Calculated properties

PdSe2 (C2/c) | optPBE-vdW | computed energy gap 0.00 eV; vs expt.: PdSe2 (distorted pyrite-type orthorhombic, Pbca): band gap = 0.4 eV
monoclinic Ni₃PdTi₂ZrP₄ (Pm, no. 6), +3% isotropic strain within the (001) plane | HSE | computed energy gap 0.00 eV
tetragonal Ga₂Cr₅Ti (P4̄m2, no. 115) | HSE | computed energy gap 0.00 eV
monoclinic Bi₃Te₂S₂ (C2/m, no. 12) | LDA | computed energy gap 0.00 eV
monoclinic Co₆Hf₄InMg₃ (Pm, no. 6) | HSE | computed energy gap 0.00 eV
La4IrRh3Au2 (Cm), +2.25% uniaxial strain along [100] | GGA-PBEsol | computed energy gap 0.00 eV
La2TaNbO8 (Pnc2), at 12 GPa | PBE0@PBE | computed energy gap 7.05 eV
SnSiTe3 (P-31m), -0.75% biaxial strain in the (0001) plane | HSE | computed energy gap 0.00 eV